Simulation summary

Calculations on Ga2La3 (space group I4/mmm) (+1.5% isotropic strain within the (001) plane) with SCAN+rVV10 yield a volume of 27.7 Å^3/atom.

With DD-RSH-CAM, we obtain for 3R-WS2 (space group R3m) (+1.2% uniaxial strain along [1-100]) a calculated minimum direct band gap of 2.288 eV. As measured, unstrained WS2 (3R, R3m) has a smallest direct gap of 2.06 eV (77 K, A exciton transition energy, exciton binding not added).

With r²SCAN+rVV10, we obtain for V2TiS4Se2 (space group P-3m1) (remark: without LO-TO splitting) an ω_max(Γ) of 409 cm^-1.

Calculations on LaSbO4 (space group Cmmm) with PBEsol yield a heat of formation of -2.29 eV/atom.

Calculations on Al5CuY (space group P4/mmm) with mBEEF yield a volume of 17.6 Å^3/atom.

Calculations on SnIn5 (space group Cmmm) with PBEsol yield a heat of formation of 0.00 eV/atom.

Calculations on HgLi2SiSe4 (space group I-42m) with TASK yield a calculated band-gap energy of 2.13 eV.

Calculations on ε1-Cu3Ge (space group Pmmn) (+3% biaxial strain in the (010) plane, other dimensions held) with PBEsol+D3(BJ) yield a near-Fermi-level density of states (DOS, window half-width ≈ 0.2 eV) of 0.293 states/eV per atom.